Calculated properties

Task: estimate the HSE06 result for the complex formed by a zinc atom occupying an aluminum lattice site and a vacancy on the aluminum sublattice in wurtzite aluminum nitride (remark: Zn_Al–v_Al(+1) can rearrange into a lower defect; Zn_Al–v_Al can rearrange into a lower defect; another spin is within 0.1 eV).
Answer: total spin moment for q = +1 3 μB

Task: estimate the r2SCAN result for a neutral vacancy on the hafnium sublattice in Al16Hf6Pd7 (space group Fm-3m) (μ_Hf at the Hf-rich limit).
Answer: formation energy of the unrelaxed defect 3.57 eV and change in total magnetization 0.0 μB

Q: What does r²SCAN with HSE06 band edges give for a chromium atom occupying a zinc lattice site in Ba2O3Zn (space group C2/c) (optimal growth conditions for forming the defect)?
A: The charge-state +4 formation energy (EF at the VB maximum) is -5.44 eV, the charge-state +3 formation energy (EF at the VB maximum) is -5.23 eV, the charge-state +2 formation energy (EF at the VB maximum) is -4.29 eV, the charge-state +1 formation energy (EF at the VB maximum) is -1.68 eV, the charge-state 0 formation energy (EF at the VB maximum) is 1.43 eV and the charge-state -1 formation energy (EF at the VB maximum) is 5.12 eV.

Q: What does r²SCAN+rVV10 with HSE06 band edges give for a magnesium atom occupying an indium lattice site in CdInPS (space group R3m) (optimal growth conditions for forming the defect)?
A: The formation energy for EF in the middle of the band gap is 1.23 eV.

Task: estimate the r²SCAN with HSE06 band edges result for a vacancy on the magnesium sublattice in MgO6Sr2Te (space group C2/m).
Answer: zero-phonon line for electron capture in charge state -1 3.28 eV, reorganisation energy λ for electron capture by a centre of charge -1 1.53 eV, average phonon energy for electron capture in charge state -1 52 meV, Huang–Rhys factor S (lower bound, electron capture, q = -1) 29.2, classical barrier for electron capture by multiphonon emission at a center of charge -1 0.50 eV and luminescence peak if a centre of charge -1 captures an electron radiatively 1.75 eV

Task: estimate the r²SCAN+rVV10 result for a self-trapped electron in α-germanium selenide (remark: no self-trapped carrier was found).
Answer: trapping energy 0.00 eV

Q: What does HSE06 give for the complex formed by a scandium atom occupying a hafnium lattice site and an yttrium atom occupying a hafnium lattice site in ordered Hf0.5Zr0.5O2 (space group Pc) (ordered alloy phase) (remark: the host may rearrange around Sc_Hf–Y_Hf(+2); shallow levels aren't counted)?
A: The maximum stable defect charge q is 2 e.

Q: What does r2SCAN give for Ge_i migration in tetragonal strontium titanate (+4 charge state) (remark: this method missed its lab check)?
A: The migration energy Em for 3D transport is 0.86 eV.

Q: What does r²SCAN+U give for a neutral O vacancy in Y2MoO5 (space group Pnma) (site 4c at 0.0 0.25 0.93, O-rich)?
A: The change in total magnetization is 2 μB.

Q: What does r2SCAN give for the (110) Co4Ga surface (space group I4/m) (terminated by half a layer of Ga over Co)?
A: The surface energy γ is 2.2 J m⁻².

Q: What does r2SCAN give for Ge_i migration in fluorite-type calcium fluoride (+2 charge state) (remark: r2SCAN's barrier changed by -0.34 eV from the smaller supercell to the larger, so it may not be converged in the cell's size)?
A: The migration barrier for 3D percolation is 2.00 eV.

Q: What does r2SCAN give for the (10-11) surface of YbNi3 (space group R-3m) (ending in Yb over Ni)?
A: The workfunction is 2.9 eV.

Task: estimate the r2SCAN result for a neutral Ge vacancy in Mn5Ge3 (space group P63/mcm) (Ge-rich).
Answer: formation energy of the unrelaxed defect 2.17 eV and change in total magnetization 2.5 μB

Q: What does r2SCAN give for the (010) Al3Ca2Cu2 surface (space group C2/m) (terminated by Al3Ca2Cu2 over Al3Ca2Cu2)?
A: The mean in-plane tensile surface stress is 1.4 N/m.

Q: What does r²SCAN+rVV10 with HSE06 band edges give for an aluminum atom occupying a germanium lattice site in Ag2CdGeSe3Te (space group Cm)?
A: The no. of unpaired e⁻ (charge 0) is 1 and the no. of unpaired e⁻ (charge -1) is 0.00.

Task: estimate the r2SCAN result for the (110) Fe3Si5Y2 surface (space group P4/mnc) (terminated by half a layer of Y over Si).
Answer: workfunction 3.7 eV

Q: What does r2SCAN give for the (10-10) GaPtZr surface (space group P-62c) (terminated by Zr over Pt2Ga2)?
A: The workfunction is 4.2 eV.

Task: estimate the r2SCAN result for the (010) surface of RbH2PO3 (space group P21/c) (ending in half a plane of H over O (out of H2O), RbO, P, O, 2 H (out of H2O), O, half a plane of H and RbO).
Answer: surface energy γ 0.3 J m⁻²

Task: estimate the r2SCAN result for the (100) Ge2O8ScTa surface (space group I-4m2) (terminated by O over O and ScGe2TaO4).
Answer: change in distance of the outermost O atoms from the slab midplane on relaxation -0.13 Å

Task: estimate the r²SCAN+U result for ordered inverse spinel manganese orthotitanate.
Answer: magnetic moment per atom 0.0 μ_B/atom
When Mn2TiO4 (spinel, Fd-3m) is measured, the saturation moment per atom is 0.0643 μB.

Q: What does HSE06 give for the (111) surface of SrAg2V4O12 (space group P4/nbm) (ending in 2 O (out of 3 O) over half a plane of Ag, 2 O, O (out of 3 O) and 4 V, from the bulk band edges)?
A: The ionization potential (IP) is 7.7 eV.

Task: estimate the r²SCAN+rVV10 with HSE06 band edges result for sulfur on the indium site in GaInS3 (space group Cmc21) (optimal growth conditions for forming the defect).
Answer: formation energy for EF in the middle of the band gap 1.62 eV

Q: What does r²SCAN with HSE06 band edges give for a vacancy on the calcium sublattice in Ca3O12Te2Zn3 garnet?
A: The zero-phonon line for electron capture in charge state -1 is 2.49 eV, the reorganisation energy λ for electron capture by a centre of charge -1 is 1.11 eV, the average phonon energy for electron capture in charge state -1 is 54 meV, the Huang–Rhys factor S (lower bound, electron capture, q = -1) is 20.7, the classical barrier for electron capture by multiphonon emission at a center of charge -1 is 0.43 eV and the luminescence peak if a centre of charge -1 captures an electron radiatively is 1.38 eV.

Task: estimate the r²SCAN+rVV10 result for the (001) surface plane of copper(I) telluride (Cu2Te) (space group C2/m) (terminated by Te over Cu).
Answer: change in distance of the outermost Te atoms from the slab midplane on relaxation 0.00 Å

Task: estimate the HSE06 result for a dysprosium atom occupying a cadmium lattice site in tricadmium silicate (Cd3SiO5) (space group P4/nmm) (4d site at (0, 0, 0)) (remark: further charges may be stable; 4f levels left out).
Answer: (0/+) donor level above the valence band 2.50 eV and (0/+) donor level below the conduction band 0.02 eV

Task: estimate the r2SCAN result for the (101) CCoY surface (space group P42/mmc) (terminated by half a layer of Co over Y).
Answer: mean in-plane tensile surface stress 2.0 N/m

Q: What does r²SCAN+rVV10 give for the (001) BiLa2N surface (space group P4/nmm) (terminated by La over Bi)?
A: The surface energy γ is 0.5 J m⁻².

Q: What does r2SCAN give for the (001) InPd2Sr2 surface (space group C2/c) (terminated by half a layer of In over Sr)?
A: The workfunction is 2.9 eV.

Q: What does r²SCAN with HSE06 band edges give for a magnesium atom occupying a gallium lattice site in ordered In0.25Ga1.75O3 (space group P-1) (2i site, fractional coordinates 0.28, 0.04, 0.04, growth regime where this defect forms most readily) (remark: further charges may be stable)?
A: The charge-state +1 formation energy (EF at the VB maximum) is 2.24 eV, the charge-state 0 formation energy (EF at the VB maximum) is 1.74 eV and the charge-state -1 formation energy (EF at the VB maximum) is 3.08 eV.

Task: estimate the r2SCAN result for the (101) surface of AgMgVO4 (space group Pnma) (ending in O (out of Ag2VO) over 2 O, Ag2V (out of Ag2VO) and V).
Answer: change in distance of the outermost O atoms from the slab midplane on relaxation -0.14 Å

Task: estimate the HSE06 result for In on Hf's site next to La on Hf's site in monoclinic HfO2 (space group P21/c) (remark: the host may rearrange around In_Hf–La_Hf(0)).
Answer: metastable (-/0) acceptor level above the valence band 1.34 eV and metastable (-/0) acceptor level below the conduction band 4.35 eV

Task: estimate the r²SCAN with HSE06 band edges result for a selenium interstitial in S2Sc2Se (space group Immm) (optimal growth conditions for forming the defect) (remark: further charges may be stable).
Answer: formation energy for EF in the middle of the band gap 0.85 eV